Task: estimate the DFT-r2SCAN result for tetragonal Cu4Zn3Al (I4/mmm, tetragonal).
Answer: field gradient Vzz (Cu) -0.59 ×10²¹ V/m², field gradient's asymmetry (Cu) 1, quadrupole coupling size (Cu) 3.14 MHz, highest NQR line (Cu) 1.81 MHz, field gradient Vzz (Al) -0.07 ×10²¹ V/m² and field gradient's asymmetry (Al) 0.00

Q: What does r2SCAN+rVV10 give for trigonal Cd3Te2S (P3m1, trigonal)?
A: The electron density of states mass is 0.11 m_e, the effective density of conduction states at 300 K is 9.5e+17 per cm³, the distance to the next conduction band is 1.74 eV, the hole mass is 0.63 m_e, the hole density of states mass is 1.4 m_e and the effective density of valence states at 300 K is 4.3e+19 per cm³.

Q: What does r2SCAN+U+rVV10 shifted to the HSE06 gap give for monoclinic Mn3In2Br8 (C2/m, monoclinic)?
A: The onset of direct absorption at 1 per μm is 3.84 eV, the calculated onset above band gap is 0.13 eV, the onset of direct absorption at 10 per μm is 4.04 eV, the direct absorption at 589 nm is 0.00 per μm and the efficiency of an ideal solar cell 0.5 μm thick by direct absorption is 0.2 %.

Task: estimate the DFT-r2SCAN result for rhombohedral Mg2Ti2Rh3 (R-3m, rhombohedral).
Answer: nearest neighbours (Ti–Rh) 2.51 Å and nearest neighbours (Mg–Rh) 2.76 Å

Q: What does DFT-r2SCAN give for tetragonal MgV4Rh5 (P4/mmm, tetragonal)?
A: The bulk modulus is 197 GPa.

Q: What does r2SCAN+U give for trigonal LiAgMnCl6 (P-31c, trigonal)?
A: The electron mass (in the ab plane) is 2.1 m_e and the electron mass (along c) is 1.7 m_e.

Task: estimate the DFT-r2SCAN result for orthorhombic YSc2RhGa3Ge2 (Amm2, orthorhombic).
Answer: unscreened plasma energy of free electrons 2.77 eV, least unscreened plasma energy over polarisations 2.57 eV, lowest plasmon 15.49 eV, sunlight absorbed by an opaque piece 49 %, daylight through a 10 nm film 21 % and width of hyperbolic range 0.00 eV

Task: estimate the r2SCAN+rVV10 result for orthorhombic AuGaBi3 (Ima2, orthorhombic).
Answer: states at the Fermi level 0.29 per eV per atom